| Compound | Symmetry | Case | Method | Result |
|---|---|---|---|---|
| CsKTeF6 | P312 | - | HSE | calculated smallest direct gap 5.410 eV; median energy of the optical transitions 11.94 eV |
| AuAsS4 | No. 15 | - | SevenNet-l3i5 (machine-learned potential) | volume 25.8 Å³/atom |
| TaSn3S4Te4 | No. 6 | - | r²SCAN+D3(BJ) | volume 29.9 Å³/atom |
| Zn2V3MnO8 | No. 166 | +0.75% equibiaxial strain in (0001) | BEEF-vdW | net moment 0.71 μB/atom |